Computed values

According to r²SCAN+U, CuAuCrO5 [Pnma] has a largest atomic moment of 0.88 μB, a magnetisation of 0.00 T and a lead of parallel spins over the best other order of -9 meV per magnetic atom.
According to PBEsol+DMFT at 600 K with a fixed double counting, CrRu3Si3 [Pnma] (double counting: fixed, bands: pbesol, kelvin: 600) has a magnetic ions' share of the states at the poorer edge of the gap by DMFT, taken as 0 if there is no gap or a wide band sets it of 0.00 %.
At the r2SCAN meta-GGA level, CoHfMn₃Sc [Cm] shows a net magnetic moment of 0.41 μB/atom.
According to r²SCAN+rVV10, As₃In₄K [P-3m1] has a net magnetic moment of 0.00 μB/atom.
According to r2SCAN meta-GGA, gallium(II) oxide (GaO) [P6₃/mmc] (no spin) has a density of 5.47 g/cm³ and a cohesive energy of 4.45 eV/atom.
According to r²SCAN+rVV10, Cl₄CuHg [P2₁/c] has a density of 5.13 g/cm³, an energy above competing phases of 81 meV/atom and a cohesive energy of 2.41 eV/atom.
According to r2SCAN meta-GGA, Ag₄CdFe₂O₈Ti [C2/m] has a lead of parallel spins over the best other order of -46 meV per magnetic atom.
At the r²SCAN+U+rVV10 level, NiCrF7 [I4/m] (remark: the magnetic order is undecided) shows a net magnetic moment of 0.33 μB/atom.
According to r2SCAN meta-GGA, Cu2AuGe [Pmma] has a formation energy of 0.00 eV/atom.
According to r²SCAN+U, Ca₂FeO₆Tc [R-3] has a largest atomic moment of 3.93 μB, a magnetisation of 0.31 T, a size of the spin polarisation at Fermi level of 100 % and a lead of parallel spins over the best other order of -153.2 meV per magnetic atom.
At the r²SCAN+rVV10 level, N₂OTa₂ [Cmc2₁] shows a density of 11.90 g/cm³, an energy above competing phases of 32 meV/atom and a cohesive energy of 7.71 eV/atom.
According to r²SCAN+rVV10, Nb₂O₇Rh [C222₁] has a calculated band gap of 0.00 eV.
At the r2SCAN meta-GGA level, Gd2S3-type Y2O3 [Pnma] shows a density of 5.86 g/cm³, an energy above competing phases of 101 meV/atom and a cohesive energy of 7.12 eV/atom. Experiment gives Y2O3 (bixbyite, Ia-3) a density of 5.04 g/cm³. Experiment gives Y2O3 (cubic, Ia-3) a cohesive energy of 7.27 eV per atom (atomization enthalpy at 298 K, thermochemical cycle).
At the r²SCAN+rVV10 level, Se₄V₃ [C2/m] shows a formation energy of -1.05 eV/atom.
According to r2SCAN meta-GGA, Al₂BCo₂Y [P4/mmm] has a lead of the best altermagnetic order over the best other of -111.5 meV per magnetic atom.
At the r2SCAN meta-GGA level, Cu₂O₆W [Pc] shows a net magnetic moment of 0.00 μB/atom.